First-principles data

Within r2SCAN+D3(BJ)-ATM+SOC, a (11-20)-oriented surface of RhTeS2 [R-3m] (film thickness 3.5 Å) (remark: doubtful) is found to have a density of states N(E) averaged over approximately EF ± 0.2 eV of 0.512 states/eV per atom.
Within r2SCAN meta-GGA, PuIn [P4/mmm] is found to have a density of states N(E) averaged over approximately EF ± 0.2 eV of 1.814 states/eV per atom, an average vF of 2.220 10⁵ m/s, a near-EF spin polarization of 76.42 % and a highest spin moment of any atom of 5.403 μ_B.
Within r2SCAN+rVV10, a (001)-oriented surface of CoGe (cobalt monogermanide) [Pnma] (film thickness 9.1 Å) is found to have a density of states N(E) averaged over approximately EF ± 0.2 eV of 0.771 states/eV per atom.
Within HSE06 hybrid DFT, Y3Ni2CuAl3 [P-62m] is found to have a density of states N(E) averaged over approximately EF ± 0.2 eV of 0.484 states/eV per atom.
Within WC, a thin film exposing the (001) face of Fe3Co4 (slab thickness ca. 10 Å, Miller indices {100} referred to the underlying cubic lattice) is found to have a density of states N(E) averaged over approximately EF ± 0.2 eV of 0.480 states/eV per atom, a near-EF spin polarization of -34.75 % and a highest spin moment of any atom of 2.687 μ_B.
The (001) surface of WSTe [F-43m] (15.2 Å film) was studied in DFT-LDA, where its density of states N(E) averaged over approximately EF ± 0.2 eV equals 0.704 states/eV per atom.
A (10-10)-oriented surface of HfPdSi [P-62m] (film thickness 7.6 Å) was studied in DFT (PBEsol), where its density of states N(E) averaged over approximately EF ± 0.2 eV equals 0.481 states/eV per atom.
The (001) surface of Mg8Ga [I4/mmm] (4.4 Å film) was studied in WC, where its density of states N(E) averaged over approximately EF ± 0.2 eV equals 0.618 states/eV per atom.
Ti2PdNi2 [P4/mbm] was studied in AM05, where its density of states N(E) averaged over approximately EF ± 0.2 eV equals 0.593 states/eV per atom.
Within HSEsol, a (0001)-oriented surface of Ir3Rh [P63/mmc] (film thickness 4.4 Å) is found to have a density of states N(E) averaged over approximately EF ± 0.2 eV of 0.771 states/eV per atom.
Hf3S2SeTe3 [P31m] was studied in DFT-LDA, where its density of states N(E) averaged over approximately EF ± 0.2 eV equals 0.203 states/eV per atom.
Within HISS+SOC, a (100)-oriented surface of SrMg2PtGa [I4mm] (film thickness 4.4 Å) (remark: doubtful) is found to have a density of states N(E) averaged over approximately EF ± 0.2 eV of 0.411 states/eV per atom.
Within r2SCAN+D3(BJ)+SOC, a (100)-oriented surface of VMo [P4/nmm] (film thickness 12.2 Å) (remark: doubtful: the cells may differ in a second way, such as a distortion that only some of them made, so their differences needn't come from the stated change) is found to have a density of states N(E) averaged over approximately EF ± 0.2 eV of 0.894 states/eV per atom.
Within r2SCAN meta-GGA, Nb3MoRu2 [P4/mmm] (remark: doubtful) is found to have a density of states N(E) averaged over approximately EF ± 0.2 eV of 0.708 states/eV per atom.
A (11-20)-oriented surface of Hf2CSe MAX phase (film thickness 5.1 Å) was studied in HSEsol (remark: doubtful), where its density of states N(E) averaged over approximately EF ± 0.2 eV equals 0.438 states/eV per atom.
A (001)-oriented surface of IrAg2Zn8 [Immm] (film thickness 11.4 Å) was studied in DFT-LDA (remark: doubtful), where its density of states N(E) averaged over approximately EF ± 0.2 eV equals 0.330 states/eV per atom.